DFT results

Within DFT (r2SCAN), spinel In<sub>2</sub>O<sub>4</sub>Zn (Fd-3m, #227) is found to have an enthalpy of formation of -1.75 eV/atom.

PdTa (P4/nmm, #129) was studied in PET-OMAD-S (machine-learned potential), where its enthalpy of formation equals -0.37 eV/atom.

Within DFT (LDA), C<sub>2</sub>NbTa<sub>2</sub>Ti (Pm, #6) (remark: doubtful: it includes the strain energy of another functional's geometry) is found to have an enthalpy of formation of -0.61 eV/atom.

Mg<sub>4</sub>STe<sub>3</sub> (Amm2, #38) was studied in MS-PBEl, where its enthalpy of formation equals -1.03 eV/atom.

S<sub>3</sub>Sc<sub>2</sub>Y (P-3m1, #164) was studied in DFT (LDA) (remark: doubtful: it includes the strain energy of another functional's geometry), where its enthalpy of formation equals -2.19 eV/atom.

Cd<sub>2</sub>PdY<sub>3</sub> (P4/mmm, #123) was studied in DFT (r2SCAN), where its enthalpy of formation equals -0.57 eV/atom.

AsIn<sub>5</sub>P<sub>4</sub> (R3m, #160) was studied in DFT (r2SCAN), where its enthalpy of formation equals -0.38 eV/atom.

Ag<sub>2</sub>RhZn<sub>4</sub> (I4/mmm, #139) was studied in LAK (remark: doubtful: it includes the strain energy of another functional's geometry), where its enthalpy of formation equals -0.09 eV/atom.

Within DFT-PBEsol, NaFeS2 (C2/m) (remark: not the ground state; doubtful) is found to have an enthalpy of formation of -0.71 eV/atom.

Within DFT (r2SCAN), AgRh<sub>2</sub>Zr (P4/mmm, #123) is found to have an enthalpy of formation of -0.54 eV/atom.

Al<sub>3</sub>AsIn<sub>4</sub>N<sub>6</sub> (R3m, #160) was studied in PET-OMAD-S (machine-learned potential), where its enthalpy of formation equals -0.37 eV/atom.

Within DFT-PBEsol, Ag<sub>2</sub>In<sub>2</sub>SbSn (P4mm, #99) is found to have an enthalpy of formation of 0.03 eV/atom.

B<sub>2</sub>Ir<sub>2</sub>La (Fddd, #70) was studied in TM, where its enthalpy of formation equals -0.69 eV/atom.

Rh4Pt (I4/m) was studied in hybrid DFT (HSE06), where its enthalpy of formation equals -0.02 eV/atom.

Within MS-B86bl, FrNS<sub>3</sub> (R3m, #160) (remark: doubtful: it includes the strain energy of another functional's geometry) is found to have an enthalpy of formation of 0.07 eV/atom.

Within MACE-MPA-0 (machine-learned potential), Ca2InSbO6 (C2/m) is found to have an enthalpy of formation of -2.32 eV/atom.

Within r²SCAN+D4, Al<sub>2</sub>In<sub>3</sub>N<sub>2</sub>P<sub>3</sub> (R3m, #160) is found to have an enthalpy of formation of -0.38 eV/atom.

Within DFT-PBEsol, N<sub>6</sub>TiVZr<sub>4</sub> (P3m1, #156) is found to have an enthalpy of formation of -1.75 eV/atom.

Within AM05, Co3PtSi8 (Pm-3m) is found to have an enthalpy of formation of -0.59 eV/atom.

GeMoPdSi (Pmn2<sub>1</sub>, #31) was studied in r²SCAN+D3(BJ)-ATM, where its enthalpy of formation equals -0.18 eV/atom.

As<sub>3</sub>La<sub>4</sub>PZn<sub>4</sub> (Imm2, #44) was studied in DFT-PBEsol, where its enthalpy of formation equals -0.88 eV/atom.

Within DFT-PBEsol, Al<sub>2</sub>AsIn<sub>2</sub>Sb<sub>3</sub> (P-4m2, #115) is found to have an enthalpy of formation of -0.12 eV/atom.

Within hybrid DFT (HSE06), CdHgSeTe (P-6m2, #187) (remark: doubtful: it includes the strain energy of another functional's geometry) is found to have an enthalpy of formation of -0.37 eV/atom.

InLiTe<sub>2</sub> (P-3m1, #164) was studied in GAM, where its enthalpy of formation equals -0.30 eV/atom.

CKN (Cc, #9) was studied in PET-OMat-S (machine-learned potential), where its enthalpy of formation equals -0.36 eV/atom. As measured, CKN (Fm-3m) has a formation enthalpy of -113 kJ/mol (298 K).

SrPtSe6 (P-1) was studied in DFT-PBEsol, where its enthalpy of formation equals -0.50 eV/atom.

AsS<sub>3</sub>Sc<sub>4</sub> (I4/mmm, #139) was studied in DFT (LDA), where its enthalpy of formation equals -2.06 eV/atom.

CdScGaSe2Te2 (C2) was studied in DFT (LDA) (remark: doubtful: it includes the strain energy of another functional's geometry), where its enthalpy of formation equals -0.63 eV/atom.

Within optB86b-vdW, AgCu<sub>5</sub>Sn<sub>2</sub> (Amm2, #38) (remark: doubtful: it includes the strain energy of another functional's geometry) is found to have an enthalpy of formation of 0.03 eV/atom.

Lu<sub>2</sub>S<sub>7</sub>Zr<sub>2</sub> (Fd-3m, #227) was studied in SCAN (remark: doubtful: it includes the strain energy of another functional's geometry), where its enthalpy of formation equals -1.78 eV/atom.

Within DFT (r2SCAN), Cu<sub>2</sub>Ge<sub>3</sub>O<sub>8</sub> (C2/m, #12) (remark: not the ground state) is found to have an enthalpy of formation of -1.41 eV/atom.

Within optB88-vdW, Br<sub>4</sub>InNaRb<sub>2</sub> (P2/m, #10) is found to have an enthalpy of formation of -1.73 eV/atom.